Simulation summary

Vacancy-assisted Pd migration in niobium disilicide (NbSi₂) (P6₂22, no. 180) (Nb-site substitutional–vacancy pair, vacancy also on the Nb site) was studied in PBEsol on r²SCAN geometries (remark: not checked against measurements), where its vacancy–solute binding energy, positive for attraction equals 0.23 eV.
Within r2SCAN, K migration by the vacancy mechanism in Mo3Si (Pm-3n) (on Mo's site, paired with a vacancy of Mo) (remark: not checked against measurements) is found to have a vacancy–solute binding energy, positive for attraction of 2.37 eV.
Within RPBE on r²SCAN geometries, vacancy-assisted Sc migration in vanadium nitride (VN) (P6̄m2, no. 187) (V-site substitutional–vacancy pair, vacancy also on the V site) (remark: not checked against measurements; a structure wasn't relaxed in its final electronic state) is found to have a vacancy–solute binding energy, positive for attraction of 0.67 eV.
Within optB86b-vdW on r²SCAN geometries, vacancy-assisted Os migration in niobium nitride (NbN) (P6̄m2, no. 187) (Nb-site substitutional–vacancy pair, vacancy also on the Nb site) (remark: not checked against measurements) is found to have a vacancy–solute binding energy, positive for attraction of 1.34 eV.
Within RPBE on r²SCAN geometries, Ti migration by the vacancy mechanism in HfC (Fm-3m) (on Hf's site, paired with a vacancy of Hf) (remark: not checked against measurements) is found to have a vacancy–solute binding energy, positive for attraction of 0.59 eV.
Within PBEsol on r²SCAN geometries, vacancy-assisted Ca migration in niobium monocarbide (NbC) (Fm3̄m, no. 225) (Nb-site substitutional–vacancy pair, vacancy also on the Nb site) (remark: not checked against measurements; the ideal crystal is unstable in this method) is found to have a vacancy–solute binding energy, positive for attraction of -0.08 eV.
Within optB86b-vdW on r²SCAN geometries, vacancy-assisted Li migration in intermetallic Ni₂Al₃ (P3̄m1, no. 164) (Ni-site substitutional–vacancy pair, vacancy also on the Ni site) (remark: not checked against measurements) is found to have a vacancy–solute binding energy, positive for attraction of 0.07 eV.
Within PBEsol on r²SCAN geometries, vacancy-assisted Y migration in intermetallic OsAl (Pm3̄m, no. 221) (Al-site substitutional–vacancy pair, vacancy also on the Al site) (remark: not checked against measurements; in the lowest pair an atom of Os has filled the Al vacancy and left its own site empty) is found to have a vacancy–solute binding energy, positive for attraction of 0.68 eV.
Zn migration by the vacancy mechanism in TiSi (Pnma) (on Si's site, paired with a vacancy of Si, axes b < c < a) was studied in RPBE on r²SCAN geometries (remark: not checked against measurements), where its vacancy–solute binding energy, positive for attraction equals -0.04 eV.
Vacancy-assisted Ir migration in intermetallic RuTi (Pm3̄m, no. 221) (Ru-site substitutional–vacancy pair, vacancy also on the Ru site) was studied in RPBE on r²SCAN geometries (remark: not checked against measurements), where its vacancy–solute binding energy, positive for attraction equals 0.15 eV.
Sc migration by the vacancy mechanism in Ti2AlN (P63/mmc) (on Al's site, paired with a vacancy of Al) was studied in optB86b-vdW on r²SCAN geometries (remark: not checked against measurements), where its vacancy–solute binding energy, positive for attraction equals -0.01 eV.
Within RPBE on r²SCAN geometries, vacancy-assisted In migration in molybdenum phosphide (MoP) (P6̄m2, no. 187) (Mo-site substitutional–vacancy pair, vacancy also on the Mo site) (remark: not checked against measurements; a structure wasn't relaxed in its final electronic state) is found to have a vacancy–solute binding energy, positive for attraction of 0.38 eV.
Within optB86b-vdW on r²SCAN geometries, vacancy-assisted Sc migration in cobalt disilicide (CoSi₂) (Fm3̄m, no. 225) (starting from an Sc_Co–V_Co pair, whose minimum-energy arrangement puts Sc on the Si sublattice) (remark: not checked against measurements; the host rearranges differently round the pair and the lone vacancy) is found to have a vacancy–solute binding energy, positive for attraction of 1.47 eV.
Cd migration by the vacancy mechanism in V2N (P-31m) (on V's site, paired with a vacancy of V) was studied in optB86b-vdW on r²SCAN geometries (remark: not checked against measurements), where its vacancy–solute binding energy, positive for attraction equals 0.64 eV.
Within RPBE on r²SCAN geometries, vacancy-assisted Zn migration in dititanium nitride (Ti₂N) (P4₂/mnm, no. 136) (Ti-site substitutional–vacancy pair, vacancy also on the Ti site) (remark: not checked against measurements) is found to have a vacancy–solute binding energy, positive for attraction of 0.26 eV.
Ir migration by the vacancy mechanism in Ti2AlC (P63/mmc) (on Al's site, paired with a vacancy of Al) was studied in RPBE on r²SCAN geometries (remark: not checked against measurements), where its vacancy–solute binding energy, positive for attraction equals 0.33 eV.
Within RPBE on r²SCAN geometries, Ti migration by the vacancy mechanism in Nb4N3 (I4/mmm) (on Nb's site, paired with a vacancy of Nb) (remark: not checked against measurements) is found to have a vacancy–solute binding energy, positive for attraction of 0.00 eV.
Vacancy-assisted Li migration in iridium oxide (IrO₂) (P4₂/mnm, no. 136) (Ir-site substitutional–vacancy pair, vacancy also on the Ir site) was studied in RPBE on r²SCAN geometries (remark: not checked against measurements; a structure wasn't relaxed in its final electronic state), where its vacancy–solute binding energy, positive for attraction equals 0.03 eV.
Within PBEsol on r²SCAN geometries, vacancy-assisted Be migration in dinickel silicide (Ni₂Si) (Pnma, no. 62) (substitutional on the Ni site, paired with a Ni vacancy, b < a < c setting) (remark: not checked against measurements) is found to have a vacancy–solute binding energy, positive for attraction of 0.14 eV.
Au migration by the vacancy mechanism in MoC (P-6m2) (on Mo's site, paired with a vacancy of Mo) was studied in RPBE on r²SCAN geometries (remark: not checked against measurements), where its vacancy–solute binding energy, positive for attraction equals 1.10 eV.
Vacancy-assisted In migration in niobium diboride (NbB₂) (P6/mmm, no. 191) (Nb-site substitutional–vacancy pair, vacancy also on the Nb site) was studied in PBEsol on r²SCAN geometries (remark: not checked against measurements), where its vacancy–solute binding energy, positive for attraction equals 0.18 eV.
Vacancy-assisted Fe migration in hafnium nitride (HfN) (Fm3̄m, no. 225) (N-site substitutional–vacancy pair, vacancy also on the N site) was studied in PBEsol on r²SCAN geometries (remark: not checked against measurements), where its vacancy–solute binding energy, positive for attraction equals 0.07 eV.
Vacancy-assisted vanadium migration in intermetallic ScAl (Pm3̄m, no. 221) (Sc-site substitutional–vacancy pair, vacancy also on the Sc site) was studied in PBEsol on r²SCAN geometries (remark: not checked against measurements), where its vacancy–solute binding energy, positive for attraction equals 0.18 eV.
Within RPBE on r²SCAN geometries, Al migration by the vacancy mechanism in Pd2Si (P-62m) (on Pd's site, paired with a vacancy of Pd) (remark: not checked against measurements) is found to have a vacancy–solute binding energy, positive for attraction of 0.09 eV.
Within RPBE on r²SCAN geometries, vacancy-assisted Ge migration in titanium disilicide (TiSi₂) (Cmcm, no. 63) (on the Si site, paired with a V_Si, axes a < c < b) (remark: not checked against measurements) is found to have a vacancy–solute binding energy, positive for attraction of 0.23 eV.
Vacancy-assisted Bi migration in titanium diboride (TiB₂) (P6/mmm, no. 191) (Ti-site substitutional–vacancy pair, vacancy also on the Ti site) was studied in r2SCAN (remark: not checked against measurements; may not be converged with the cell's size), where its vacancy–solute binding energy, positive for attraction equals 0.84 eV.
Vacancy-assisted Ca migration in iridium monosilicide (IrSi) (Pnma, no. 62) (substitutional on the Si site, paired with a Si vacancy, b < a < c setting) was studied in PBEsol on r²SCAN geometries (remark: not checked against measurements; may not be converged with the cell's size; the host rearranges differently round the pair and the lone vacancy), where its vacancy–solute binding energy, positive for attraction equals 1.58 eV.
Vacancy-assisted Mo migration in platinum dialuminide (PtAl₂) (Fm3̄m, no. 225) (Al-site substitutional–vacancy pair, vacancy also on the Al site) was studied in r2SCAN (remark: not checked against measurements), where its vacancy–solute binding energy, positive for attraction equals 0.16 eV.
Within PBEsol on r²SCAN geometries, W migration by the vacancy mechanism in RhAl (Pm-3m) (on Rh's site, paired with a vacancy of Rh) (remark: not checked against measurements) is found to have a vacancy–solute binding energy, positive for attraction of -0.02 eV.
Within r2SCAN, vacancy-assisted Ca migration in intermetallic Mo₃Al (Pm3̄n, no. 223) (Mo-site substitutional–vacancy pair, vacancy also on the Mo site) (remark: not checked against measurements) is found to have a vacancy–solute binding energy, positive for attraction of 1.84 eV.
Within RPBE on r²SCAN geometries, Rh migration by the vacancy mechanism in TiN (Fm-3m) (on Ti's site, paired with a vacancy of Ti) (remark: not checked against measurements) is found to have a vacancy–solute binding energy, positive for attraction of 0.31 eV.
Within r2SCAN, vacancy-assisted Sc migration in molybdenum mononitride (MoN) (Pnma, no. 62) (Mo-site substitution plus Mo vacancy, b < c < a cell convention) (remark: not checked against measurements; the perfect host can distort, which makes this less sure; a structure wasn't relaxed in its final electronic state) is found to have a vacancy–solute binding energy, positive for attraction of 0.53 eV.